We ran r2SCAN+SOC on ordered Hf<sub>1.5</sub>Zr<sub>6.5</sub>WP<sub>9</sub> (space group C2, #5) (pair in the far arrangement) and found that its N(E) within ~0.4 eV of E<sub>F</sub> is 0.517 states/eV per atom.